DFT results

cubic CoRu2 (space group Fm-3m, no. 225) was studied in DFT-PBEsol, where its calculated band gap equals 0.00 eV.